First-principles data

[r2SCAN meta-GGA] MgZrPt2 in Fm-3m: imaginary part of the interband dielectric function at 0.5 eV = 92, imaginary part of the interband dielectric function at 0.75 eV = 38, imaginary part of the interband dielectric function at 1 eV = 12, imaginary part of the interband dielectric function at 1.25 eV = 6.8, imaginary part of the interband dielectric function at 1.5 eV = 5.2, imaginary part of the interband dielectric function at 2 eV = 5.7
[r2SCAN meta-GGA] Sr2CuZn4Ga3 in P-4m2 (remark: metallic, and in good metals electrons carry most of the heat): Pugh's ratio B/G = 2.40, longitudinal sound velocity = 4.02 km s⁻¹, shear sound velocity = 2.08 km s⁻¹, average sound velocity = 2.33 km s⁻¹, Debye temperature = 257 K, minimum phonon thermal conductivity = 0.62 W m-1 K-1